Calculated properties

DFT-r2SCAN predicts that Fe3Pt6Rh in P21/m has a distance between the nearest iron and platinum atoms of 2.67 Å, a distance between the nearest iron and rhodium atoms of 2.69 Å and a Pt–Pt nearest-neighbor distance of 2.71 Å. DFT-r2SCAN gives LaRhGa3 in I4mm a distance between the nearest rhodium and gallium atoms of 2.44 Å and a distance between the nearest lanthanum and gallium atoms of 3.22 Å.